Calculated properties

[scalar-relativistic LDA] isolated neutral F–As diatomic system, lowest electronic state found, relative to the separate atoms (remark: not checked against measurements): interaction potential at an internuclear distance of 1 Å = 35.59 eV, interaction potential at an internuclear distance of 1.1 Å = 17.35 eV, interaction potential at an internuclear distance of 1.2 Å = 6.812 eV, interaction potential at an internuclear distance of 1.3 Å = 0.800 eV, interaction potential at an internuclear distance of 1.4 Å = -2.554 eV, interaction potential at an internuclear distance of 1.5 Å = -4.341 eV
[r2SCAN] Hf0.5Zr0.5O2:La (Pca2₁, 6.25% cation-site substitution, 1.56% of O sites vacant for charge balance), (111) film at -3% biaxial strain, one quasi-random Hf15Zr15La2O63 cell, single domain, axis 1 the long one and 3 along the polarization as counted from fluorite (remark: not checked against measurements): clamped-film piezoelectric coefficient d33,f along the film normal = -8.74 pm/V
[RPBE//r²SCAN+rVV10] otherwise H-covered Si(001)-2×1, with one C atom in the nearest like top site that isn't bonded to the site, reaction B2H6(g) → BH3* + BH3(g) (dissociative adsorption) at the two atoms of one dimer (bare Si and bare Si), 2.36 nm² cell (remark: not checked against measurements): adsorption energy before reaction (negative if bound) = 0.18 eV, reaction energy from separated reactants to separated products = 0.13 eV
[binary-encounter-Bethe (BEB) theory on Hartree-Fock orbitals with an ωB97M-V threshold] gaseous AlHMe2, name: hydridodimethylaluminium (DMAH) (remark: not checked against measurements): total ionization cross section at an incident electron energy of 100 eV = 9.14 Å², total ionization cross section at an incident electron energy of 200 eV = 6.95 Å², total ionization cross section at an incident electron energy of 500 eV = 3.94 Å², total ionization cross section at an incident electron energy of 1000 eV = 2.36 Å²
[PBEsol ΔSCF on r²SCAN+rVV10 geometries] amorphous Si3N4 with 4.3 NH2 and 4.3 NH per nm², C atom (in C7H6O; bonded to H and 2 C; one of 5 alike) of reacted benzaldehyde (inserted into a surface Si-N bond), coverage 0.86 per nm² (remark: its lab check passed, but had no case like this; one small patch, and a learned potential made the glass; the surface is metastable, as it has a lower form; other products may be lower): C 1s binding energy (referenced to the vacuum level of the adsorbate-free surface, calibrated to one measured line) = 289.57 eV
[r²SCAN+rVV10] WCl5 adsorbed on TiN(111) with a full monolayer of O at the next N lattice sites and 1/3 ML H bonded to the O, coverage 1.08 per nm², intact (remark: an idealized termination): shortest O-H···Cl hydrogen bond length, from surface H to acceptor Cl = 2.01 Å, largest change in tungsten-chlorine bond length on adsorption = 0.099 Å
[r²SCAN+rVV10] lone Hf atom on a substrate-free h-BN monolayer having a single vacancy at an B site (remark: this method missed its lab check): adsorption energy at the most stable site, relative to the isolated atom (positive = bound) = 12.72 eV, relative energy of the permeation transition state (reference: isolated atom) = -10.54 eV, adsorption energy at the most stable site relative to bulk Hf, negative if more stable than the bulk = -6.04 eV, transition-state energy for passing through the sheet, relative to bulk Hf = -3.86 eV, energy relative to an adatom on the pristine sheet at its deepest site = -11.86 eV, energy difference between the penetration transition state and an adatom on the pristine sheet, positive if the transition state is higher = -9.68 eV
[transition-state theory on r²SCAN+rVV10] pristine GaN(10-10), etch step Br2(g) → Br (on 1 Ga) + Br (on 1 N) (Br2 breaking its Br-Br bond), 0.99 nm² cell (remark: not checked against measurements; a lower path may exist): log10 of the elementary-step rate constant in s⁻¹ from the adsorbed state at T = 25 °C = 10.8, log10 of the elementary-step rate constant in s⁻¹ from the adsorbed state at T = 250 °C = 11.4, log10 of the elementary-step rate constant in s⁻¹ from the adsorbed state at T = 600 °C = 11.7
[ωB97X-D3(BJ)] product complex for SiCl3(CH2CH2CH3) + Si(OCH3)(OSiH3)3 → SiCl2(OCH3)(CH2CH2CH3) + SiCl(OSiH3)3 in the gas phase, singlet; second reactant: a molecular model of a methoxy group; surface modeled: silica: Si–Cl distance (bond broken in the reaction) = 4.48 Å, Mayer bond order (MBO) of the Si–Cl bond cleaved during the reaction = 0.00, Si–O distance (bond broken in the reaction) = 3.38 Å, Mayer bond order (MBO) of the Si–O bond cleaved during the reaction = 0.00, Si-O internuclear distance for the bond formed in going from reactants to products = 1.63 Å, Si-O Mayer bond order (bond formed by the reaction) = 1.16
[B2GP-PLYP-D3(BJ)//ωB97X-D3(BJ)] electron-impact dissociative attachment of SbOBr3 gas forming SbBr3 and O⁻ (remark: not checked against measurements): thermochemical threshold at 0 K = 1.01 eV
[LAK on r²SCAN geometries] reduced-density amorphous InGaZnO4 (ρ = 5.24 g cm⁻³), O atom (neighbours Zn at 1.90 Å (which has 4 O), In at 2.04 Å (4 O), In at 2.15 Å (5 O); 2.36 Å from the defect) at an O vacancy holding one H (charge 0; as H on metal; the missing O was bonded to 2 In and 1 Zn; nearest metals In at 1.8 Å, In at 1.9 Å, Zn at 2.2 Å, Zn at 2.5 Å and In at 3.5 Å) (remark: not checked against measurements; a learned potential made the glass; this form is never the stable one in HSE06): contact hyperfine parameter for O-17 = -43.5 MHz, smallest-magnitude principal component of the oxygen-17 hyperfine interaction = -28.4 MHz, principal value of A(¹⁷O) with the second-largest magnitude = -28.6 MHz, largest-magnitude ¹⁷O A-tensor principal component = -73.5 MHz
[one-shot HSE06 on r²SCAN+rVV10 orbitals and geometries] vacuum-separated HfO2 (111) slab containing 4 cation planes and constructed from the non-centrosymmetric orthorhombic structure (space group Pca2_1), polar axis c, bare (remark: not checked against measurements; the k-mesh can miss a band edge): ionization energy at the positive polar face = 6.24 eV, IP (P⁻ surface) = 8.00 eV, EA of the positively polarized surface = 1.78 eV, electron affinity (negative polarization face) = 3.54 eV, calculated band gap (counting any surface states) = 4.46 eV